Simulation summary

Calculations on a C atom (in C4H13MoN2; bonded to 3 H and N; 2.5 Å above the adsorbate-free surface's top heavy atom; one of 2 alike) of the adsorbed product of the step O-Mo(NMe2)3* → O-MoH(NMe2)2* + MeN=CH2 (earlier: Mo(NMe2)4 binds at O-H and loses NMe2 as HNMe2) on α-cristobalite SiO2(101) slab with single (Q3) silanols at a coverage of 4.9 nm⁻² (adsorbed at a surface density of 0.61 × 10¹⁴ per cm²) with PBEsol ΔSCF on r2SCAN+rVV10 geometries (remark: not checked against measurements; not fully relaxed in its magnetic state; the product may have lower forms) yield a core-level C 1s binding-energy shift (relative to C bonded to 3 H and N in gaseous Mo(NMe2)4) of 0.95 eV.